Calculated properties

HgZnSTe in R3m | r²SCAN | formation energy: -0.40 eV per atom
La2W4Pb3SiC2 in I4mm | GGA-PBEsol | DOS near E_F (about ±0.4 eV): 0.572 states/eV per atom | G_VRH: 67.19 GPa | E_Hill: 170.7 GPa | elastic stiffness coefficient c11: 271.0 GPa | elastic stiffness coefficient c12: 126.9 GPa | elastic stiffness coefficient c13: 77.77 GPa
CdAg in R-3m | BEEF-vdW | DOS near E_F (about ±0.2 eV): 0.295 states/eV per atom
HfTiCo2W2 in Imm2 | PET-OMat-S (machine-learned potential) | formation energy: -0.13 eV per atom
Zr2SSeTe2 in Pm | optB88-vdW | cell volume per atom: 28.1 A^3/atom
Cd2GeSiAs4 in I-4, at 3 GPa | r²SCAN | lowest Γ-point phonon frequency excluding acoustic modes (imaginary reported as negative): 43.64 cm-1
Sn2ZrS2Se4 in P-3m1, on the lattice of Sn2TiS2Se4 | rVV10 (remark: without LO-TO splitting) | highest phonon wavenumber at q = 0 (without LO–TO splitting): 305 cm-1
wurtzite ZnSe in P63mc | r²SCAN+D4 | computed E_g^dir: 1.968 eV; vs experimental value: band gap 2.8 eV (wurtzite, 0 K, direct)
InScMo2O8 in P-3m1 | GGA-PBEsol | lowest Γ-point phonon frequency excluding acoustic modes (imaginary reported as negative): 15.91 cm-1 | average high-frequency dielectric constant: 3.880 | direction-averaged n(0): 1.970
BiTe3 in P4/mmm | r²SCAN | cell volume per atom: 33.1 A^3/atom
HfMnPt2 in I4/mmm | HSE | cell volume per atom: 16.4 A^3/atom
Sr3Bi2 in R-3 | PET-OMat-S (machine-learned potential) | elastic stiffness coefficient c44: 15.15 GPa | isotropic Poisson ratio (VRH): 0.248 | longitudinal wave speed c_L in a polycrystal: 2.867 km/s | transverse wave speed c_T in a polycrystalline solid: 1.659 km/s | Debye temperature from elastic constants: 158.8 K
BaSrAsI in R3m, on the lattice of BaSrSbI | GGA-PBEsol | lowest Γ-point phonon frequency excluding acoustic modes (imaginary reported as negative): 43.18 cm-1
Cu2InGaTe4 in I-42m | PET-OMat-S (machine-learned potential) | bulk modulus B_0: 45 GPa
BeZn4S3Te2 in R3m | r²SCAN+D3(BJ)-ATM | formation energy: -0.72 eV per atom
Al2BPAs2 in P3m1, +1% biaxial strain in the (0001) plane, other dimensions held | r²SCAN | mean nearest-neighbour distance: 2.263 Å | shortest center-to-vertex distance in the Al coordination polyhedron: 2.370 Å | maximum first-shell bond length around aluminum: 2.438 Å
BaGeN2 in P4/nmm | r²SCAN+rVV10 | DOS near E_F (about ±0.2 eV): 0.234 states/eV per atom
ordered Mg0.5Hg0.5S in P-4m2 | HSE | computed E_g: 2.11 eV
Rb2CdFCl3 in Immm | r²SCAN+D3(BJ) | average electron effective mass: 0.48 m_0
NaAg2AlF6 in R-3 | RPA@r²SCAN | formation energy: -2.61 eV per atom
Hf2TaMoC4 in I4/mmm | r²SCAN | cell volume per atom: 11.5 A^3/atom
ordered YSb0.2P0.8 in Immm | GGA-PBEsol | DOS near E_F (about ±0.2 eV): 0.142 states/eV per atom | G_VRH: 54.06 GPa | E_Hill: 133.7 GPa | isotropic Poisson ratio (VRH): 0.237 | longitudinal wave speed c_L in a polycrystal: 5.642 km/s | transverse wave speed c_T in a polycrystalline solid: 3.313 km/s
PbZn2Te3 in Imm2 | HSE | formation energy: -0.46 eV per atom
Cs3Li3Sb2 in R-3m | WC | lowest Γ-point phonon frequency excluding acoustic modes (imaginary reported as negative): 36.04 cm-1